Calculated properties

Task: estimate the PBEsol result for hexagonal Sn₂Cr (space group P6₂22).
Answer: unit cell dimension a 5.235 Å, unit cell dimension c 7.423 Å, ρ 8.184 g/cm3, mean distance to the closest neighbouring atom 2.888 Å, shortest Sn–neighbor distance in the first coordination shell 2.888 Å and maximum first-shell Sn–neighbour separation r_max 3.108 Å

Q: What does r2SCAN give for monoclinic SnCuAgTe₃ (space group P2₁/m) (uniaxial [100] strain of -0.8%)?
A: The unit cell dimension a is 8.293 Å, the lattice parameter b is 4.340 Å, the unit cell dimension c is 8.824 Å, the ρ is 7.042 g/cm3, the mean distance to the closest neighbouring atom is 2.808 Å and the shortest Sn–neighbor distance in the first coordination shell is 2.985 Å.